Computed values

| Compound | Symmetry | Case | Theory | Result |
|---|---|---|---|---|
| NbFeCo3Cu3 | P-4m2 | -1.2% uniaxial strain along [001] | DFT-PBEsol | unit-cell edge length a 3.594 angstrom; cell length c 7.117 angstrom; volumetric mass density 9.323 g/cm^3; mean nearest-neighbor separation 2.492 angstrom; minimum first-shell coordination distance d_min of Nb 2.541 angstrom; maximum first-shell bond length around niobium 2.589 angstrom |
| GeO8TiZr2 | Cm, #8 | +3% biaxial strain in the (100) plane | DFT-r2SCAN | unit-cell edge length a 12.24 angstrom; b lattice parameter 3.967 angstrom; cell length c 7.060 angstrom; volumetric mass density 4.379 g/cm^3; mean nearest-neighbor separation 1.897 angstrom; minimum first-shell coordination distance d_min of Ti 1.814 angstrom |